First-principles data

- TiCs2BrI5 (I4mm): PET-OMAD-S (machine-learned potential) elastic constant C44 8.29 GPa, Poisson's ratio (Hill average) 0.273, longitudinal speed of sound in a polycrystal 2.093 km/s, transverse speed of sound in a polycrystal 1.170 km/s, elastic Debye temperature 114.1 K
- Bi2Sb2Se3Te3 (Cm): LDA (remark: doubtful: it includes the strain energy of another functional's geometry) energy of formation -0.23 eV per atom
- Sn2Au3Co3 (P-6m2), under biaxial strain of +3% in the (0001) plane: PBEsol volume 16.0 Å³ per atom
- CdPbCs2Cl6 (P4/mmm), under biaxial strain of -0.5% in the (001) plane: HSE06@PBE theoretical band gap 1.84 eV